Simulation summary

- 4H-SiC [P63mc], Si on C's site next to Ti on Si's site, 4H polytype, charge +1, C3v symmetry: RPBE at r²SCAN's lattice mean Si–Si distance (defect Si to 3 neighbours) 2.196 Å